Simulation summary

Task: estimate the PBEsol result for Zr2TiRh3 (Immm).
Answer: D(E) averaged from about 0.2 eV below to about 0.2 eV above E_F 0.490 states/eV per atom

Q: What does WC give for tetragonal KCu4S3 (P4/mmm) (biaxially strained by +2% in the (001) plane)?
A: The D(E) averaged from about 0.2 eV below to about 0.2 eV above E_F is 0.510 states/eV per atom.

Task: estimate the PBEsol result for Y3Au2Cd3 (P-62m) (remark: doubtful).
Answer: D(E) averaged from about 0.2 eV below to about 0.2 eV above E_F 0.811 states/eV per atom

Q: What does HISS give for orthorhombic Hf2NbIn (Cmcm)?
A: The D(E) averaged from about 0.2 eV below to about 0.2 eV above E_F is 0.672 states/eV per atom.